First-principles data

formula, space group, theory, theoretical VBM–CBM gap [eV]
Cr2Co4P3, Pm, r2SCAN meta-GGA, 0.00
LiO2, R-3m, HSE06 hybrid DFT, 0.00
CsCuFe2Se4, Pma2, HSE06 hybrid DFT, 1.51
Au2Ga3Al, P4/mmm, r2SCAN meta-GGA, 0.00